DFT results

step in which adsorbed CH₂CH(CH₂)O and adsorbed O react to give adsorbed CH₂CH(CH)O and adsorbed OH on Rh(211)
functional: r2SCAN+rVV10//rev-vdW-DF2
remark: the same calculation in rev-vdW-DF2 missed its lab check; the slab's lower magnetic state isn't used
activation barrier from the separately adsorbed reactants: 1.27 eV